## MgGa₂SnN₄ [Pm, No. 6], Va_Mg×, supercell size: 32 atoms
GGA-PBEsol results
M_tot per cell: 2 μB
highest spin magnetic moment among all atomic sites: 0.488 μB

## Cs₂VF₄ [I4/mmm, No. 139], O_F (next to 1 V), sublattice concentration 1/20
GGA-PBEsol results
remark: not the ground state
M_tot per cell: 14 μB
highest spin magnetic moment among all atomic sites: 2.310 μB

## Sb4SiSe7S [R3m]
MS2 results
strong optical absorption onset E_onset at 10 μm⁻¹: 1.656 eV
power reflection coefficient at 589 nm: 40.87 %
n(589 nm): 4.393
extinction coefficient k at 589 nm: 0.796
n(193 nm): 1.172
extinction coefficient k at 193 nm: 1.813

## TiW₃ [Fm-3m, No. 225]
HSE results
theoretical electronic band gap: 0.00 eV

## Al₅PAsSb₃ [Imm2, No. 44]
HSE results
cell volume per atom: 26.1 A^3/atom

## antiperovskite Sc3InN [Pm-3m], Zn substituting for In, 1 in 7
HSE results
density of states N(E) averaged over approximately EF ± 0.4 eV: 0.370 states/eV per atom

## LaScAgGa, film with its surfaces parallel to the (110) planes, thickness of about 13 Å, with substitution of the outermost Ga by Al
GGA-PBEsol results
mean nearest-neighbour distance: 2.916 angstrom
thickness excluding van der Waals radii: 10.74 angstrom
nearest-neighbour distance from a substitution site to the rest of the slab: 3.013 angstrom

## MgLa2Ni3Sb4 [P-4m2], neutral Sb interstitial, 30-atom cell, from the pure elements
r2SCAN+rVV10 results
remark: doubtful: it includes the strain energy of another functional's geometry
formation energy: 2.73 eV

## RhAlCl₆, Ni_Rh in a sheet, sublattice concentration 1/4
r²SCAN results
a: 5.967 angstrom
thickness excluding van der Waals radii: 2.678 angstrom
average bond length at the dopant site (6 nearest neighbors): 2.350 angstrom
relative change in area per atom: -0.337 %

## WPt₄Cu₃ [I4/mmm, No. 139]
GGA-PBEsol results
formation energy: -0.19 eV/atom

## BaPdNiGa [R3m]
vdW-DF-cx results
density of states N(E) averaged over approximately EF ± 0.2 eV: 0.528 states/eV per atom
average electron speed at the Fermi level: 4.325 10⁵ m/s

## Hf₃Ti₂In, film with its surfaces parallel to the (010) planes, ~13 Å slab cut parallel to {110} of the tetragonal parent structure, with Mn occupying the outermost Ti sites
GGA-PBEsol results
mean nearest-neighbour distance: 2.882 angstrom
thickness excluding van der Waals radii: 10.94 angstrom
nearest-neighbour distance from a substitution site to the rest of the slab: 2.762 angstrom

## BaRu₂As₂, film with its surfaces parallel to the (101) planes, thickness: approx. 8 Å, indexing: ordered cell, substitution: P for outermost As
GGA-PBEsol results
density of states N(E) averaged over approximately EF ± 0.2 eV: 0.849 states/eV per atom

## PbSi₂C₃ [P3m1, No. 156], B_C (site 4 of 6), 16.7% B doping
r²SCAN results
a: 3.304 angstrom
cell parameter along the c axis: 16.78 angstrom
average bond length at the dopant site (4 nearest neighbors): 2.045 angstrom
volumetric strain based on volume per atom: 3.371 %

## CaYAgAl(110) surface [F-43m, No. 216], d_slab = 5.1 Å
r²SCAN results
mean nearest-neighbour distance: 2.943 angstrom
slab thickness d between the centres of the outermost atoms: 3.518 angstrom
closest atom–atom distance: 2.855 angstrom

## Lu₂TaNbO₈ [P2, No. 3], Ti_Lu (site 2 of 2), sublattice concentration 1/4
r2SCAN+rVV10 results
M_tot per cell: 1 μB
highest spin magnetic moment among all atomic sites: 0.676 μB